{"formula": "orthorhombic TlSrVO₄", "sg": "P2₁2₁2₁", "xc": "r2SCAN", "energy offset between the first and second valence bands [eV]": 0.03}
{"formula": "monoclinic Dy₃Si₂O₆Cl₅", "sg": "C2/m", "xc": "r2SCAN shifted to the HSE06 gap", "n(0)": 1.73, "electronic contribution to the dielectric constant": 3.00, "real part of the complex refractive index at 589 nm": 1.75, "birefringence in the long-wavelength limit": 0.047, "optical anisotropy Δn (589 nm)": 0.052, "Abbe number Vd": 47}
{"formula": "monoclinic Nb₄Cr₂Ga₃C₃", "sg": "C2/c", "xc": "r2SCAN", "Ga 4p electron count per atom (filled states)": 2.2, "occupied Ga 4p band center relative to the Fermi level [eV]": -3.14, "C 2p electron count per atom (filled states)": 3.2, "occupied C 2p band center relative to the Fermi level [eV]": -4.58}
{"formula": "monoclinic Sr₂GaTaO₆", "sg": "C2/m", "xc": "r2SCAN", "energy above hull (E_hull) [meV/atom]": 0.0, "atomization energy per atom [eV atom⁻¹]": 6.19, "density [g/cc]": 7.07, "formation energy E_f calculated with spin–orbit coupling (SOC) [eV atom⁻¹]": -3.050}